Simulation summary

| Compound | Space group | Functional | Remark | Result |
|---|---|---|---|---|
| ordered Mg0.75Zn0.25S0.5Te0.5 | R3m | DFT-PBEsol | - | hole conductivity effective mass (directional harmonic mean) 0.384 m_0 |
| ordered TiPtGe0.5Sn0.5 | R3m | EV93 | - | hole conductivity effective mass (directional harmonic mean) 0.742 m_0 |
| potassium iron iodide (KFeI4) | P-4 | DFT-PBEsol | - | hole conductivity effective mass (directional harmonic mean) 1.560 m_0; maximum zone-centre vibrational frequency of the computational cell 244.2 1/cm; largest atomic spin magnetic moment 3.516 μB |
| strontium calcium oxide (Sr2CaO3) | P-3m1 | SOGGA | - | hole conductivity effective mass (directional harmonic mean) 0.798 m_0; modulus of rigidity (Hill average) 63.88 GPa; Young's modulus (Voigt–Reuss–Hill average) 158.0 GPa; elastic tensor component C11 179.8 GPa; elastic tensor component C12 57.69 GPa |
| PbSrC4N4S4 | C2 | optB88-vdW | - | hole conductivity effective mass (directional harmonic mean) 1.856 m_0 |
| Ag2BaGeS2Te2 | C2 | r²SCAN+SOC | - | hole conductivity effective mass (directional harmonic mean) 0.593 m_0 |
| copper silver vanadium oxide (CuAgV2O6) | R3 | DFT-PBEsol | - | hole conductivity effective mass (directional harmonic mean) 2.966 m_0; modulus of rigidity (Hill average) 24.28 GPa; Young's modulus (Voigt–Reuss–Hill average) 68.69 GPa; maximum zone-centre vibrational frequency of the computational cell 737.5 1/cm; ΔH_mix relative to CuVO3 (R-3) and AgVO3 (R-3) 24.93 meV atom⁻¹; Poisson's ratio (Hill) 0.414 |
| Ca2Br7Cl | P1 | DFT-PBEsol | - | hole conductivity effective mass (directional harmonic mean) 1.439 m_0; modulus of rigidity (Hill average) 7.90 GPa; Young's modulus (Voigt–Reuss–Hill average) 20.17 GPa; maximum zone-centre vibrational frequency of the computational cell 285.2 1/cm; ΔH_mix relative to CaCl4 (P-1) and CaBr4 (P-1) 22.70 meV atom⁻¹; Poisson's ratio (Hill) 0.277 |
| Fr2PI5 | I4mm | DFT-r2SCAN | - | hole conductivity effective mass (directional harmonic mean) 1.692 m_0; maximum zone-centre vibrational frequency of the computational cell 319.5 1/cm |
| ordered Sn0.75Si0.25O2 | P3 | DFT-PBEsol | doubtful | hole conductivity effective mass (directional harmonic mean) 4.319 m_0 |
| ZnAt2 | I-42d | rev-vdW-DF2 | - | hole conductivity effective mass (directional harmonic mean) 0.420 m_0 |
| Ac4Se3SCl4 | P-43m | EV93 | doubtful | hole conductivity effective mass (directional harmonic mean) 1.772 m_0 |